DFT results

We ran SCAN on a V_W⁰ center (next to 8 Al and 2 Pt) in tetragonal W2PtCuAl8 intermetallic (P4/mmm) (24-atom supercell, referenced to the pure elements) (remark: doubtful: it includes the strain energy of another functional's geometry) and found that its energy of formation is 2.42 eV. We ran LDA on a S_Mo⁰ center in trigonal ordered W0.5Mo0.5S0.5Se1.5 (P3m1) (24-atom supercell, referenced to the pure elements) (remark: doubtful: it includes the strain energy of another functional's geometry) and found that its energy of formation is 5.59 eV.